{"compound": "stack of MoS2, WS2 and WS2 (bottom to top) in AbA BaB CbC stacking", "system": "stacking sequence read from the bottom up, capital letters denote anions, lattice-matched by strain", "method": "rev-vdW-DF2", "remark": "not checked against measurements", "vertical distance between the adjacent surface atomic planes of layers 1 and 2, counted from the bottom [angstrom]": 3.052, "vertical distance between the adjacent surface atomic planes of layers 2 and 3, counted from the bottom [angstrom]": 3.051}
{"compound": "5-layer-thick WSe2 film stacked AbA-CaC-AcA-CbC-BcB", "system": "bottom-up stacking notation, uppercase anions", "method": "DFT (LDA)", "remark": "not checked against measurements", "vertical distance between the adjacent surface atomic planes of layers 1 and 2, counted from the bottom [angstrom]": 3.084, "vertical distance between the adjacent surface atomic planes of layers 2 and 3, counted from the bottom [angstrom]": 3.074, "vertical distance between the adjacent surface atomic planes of layers 3 and 4, counted from the bottom [angstrom]": 3.091, "vertical distance between the adjacent surface atomic planes of layers 4 and 5, counted from the bottom [angstrom]": 3.065}
{"compound": "a stack of MoSe2, WSe2 and WSe2 (bottom to top) in AbA CaC AcA stacking", "system": "sites lettered from the bottom, anions in capitals, strained to a common lattice", "method": "r2SCAN+rVV10", "remark": "not checked against measurements", "vertical distance between the adjacent surface atomic planes of layers 1 and 2, counted from the bottom [angstrom]": 3.264, "vertical distance between the adjacent surface atomic planes of layers 2 and 3, counted from the bottom [angstrom]": 3.265}
{"compound": "5-layer stack of WS2 in AbA CaC AbA BaB AbA stacking", "system": "bottom-up stacking notation, uppercase anions", "method": "optB86b-vdW", "remark": "not checked against measurements", "vertical distance between the adjacent surface atomic planes of layers 1 and 2, counted from the bottom [angstrom]": 3.068, "vertical distance between the adjacent surface atomic planes of layers 2 and 3, counted from the bottom [angstrom]": 3.066, "vertical distance between the adjacent surface atomic planes of layers 3 and 4, counted from the bottom [angstrom]": 3.075, "vertical distance between the adjacent surface atomic planes of layers 4 and 5, counted from the bottom [angstrom]": 3.077}
{"compound": "MoSe2 (4 layers, stacking order AbA CaC BcB CbC)", "system": "bottom-up stacking notation, uppercase anions", "method": "optB86b-vdW", "remark": "not checked against measurements", "vertical distance between the adjacent surface atomic planes of layers 1 and 2, counted from the bottom [angstrom]": 3.167, "vertical distance between the adjacent surface atomic planes of layers 2 and 3, counted from the bottom [angstrom]": 3.168, "vertical distance between the adjacent surface atomic planes of layers 3 and 4, counted from the bottom [angstrom]": 3.174}
{"compound": "4-layer stack of H-MoTe2 in AbA BaB AcA CaC stacking", "system": "bottom-up stacking notation, uppercase anions", "method": "rev-vdW-DF2", "remark": "not checked against measurements", "vertical distance between the adjacent surface atomic planes of layers 1 and 2, counted from the bottom [angstrom]": 3.405, "vertical distance between the adjacent surface atomic planes of layers 2 and 3, counted from the bottom [angstrom]": 3.448, "vertical distance between the adjacent surface atomic planes of layers 3 and 4, counted from the bottom [angstrom]": 3.403}
{"compound": "4-layer stack of BN in Ab Bc Ca Ab stacking", "system": "bottom-up stacking notation, uppercase anions", "method": "DFT (LDA)", "remark": "not checked against measurements", "vertical distance between the adjacent surface atomic planes of layers 1 and 2, counted from the bottom [angstrom]": 3.228, "vertical distance between the adjacent surface atomic planes of layers 2 and 3, counted from the bottom [angstrom]": 3.234, "vertical distance between the adjacent surface atomic planes of layers 3 and 4, counted from the bottom [angstrom]": 3.228}
{"compound": "5-layer stack of InSe in AbbA BccB AbbA BccB AbbA stacking", "system": "bottom-up stacking notation, uppercase anions", "method": "r2SCAN+rVV10", "vertical distance between the adjacent surface atomic planes of layers 1 and 2, counted from the bottom [angstrom]": 3.123, "vertical distance between the adjacent surface atomic planes of layers 2 and 3, counted from the bottom [angstrom]": 3.116, "vertical distance between the adjacent surface atomic planes of layers 3 and 4, counted from the bottom [angstrom]": 3.116, "vertical distance between the adjacent surface atomic planes of layers 4 and 5, counted from the bottom [angstrom]": 3.123}
{"compound": "5-layer stack of MoS2 in AbA CaC AcA CaC AcA stacking", "system": "bottom-up stacking notation, uppercase anions", "method": "optB86b-vdW", "remark": "not checked against measurements", "vertical distance between the adjacent surface atomic planes of layers 1 and 2, counted from the bottom [angstrom]": 3.048, "vertical distance between the adjacent surface atomic planes of layers 2 and 3, counted from the bottom [angstrom]": 3.058, "vertical distance between the adjacent surface atomic planes of layers 3 and 4, counted from the bottom [angstrom]": 3.058, "vertical distance between the adjacent surface atomic planes of layers 4 and 5, counted from the bottom [angstrom]": 3.058}
{"compound": "a 4-layer stack of GaS in AbbA BccB CaaC AbbA stacking", "system": "sites lettered from the bottom, anions in capitals", "method": "r2SCAN+rVV10", "vertical distance between the adjacent surface atomic planes of layers 1 and 2, counted from the bottom [angstrom]": 3.185, "vertical distance between the adjacent surface atomic planes of layers 2 and 3, counted from the bottom [angstrom]": 3.178, "vertical distance between the adjacent surface atomic planes of layers 3 and 4, counted from the bottom [angstrom]": 3.185}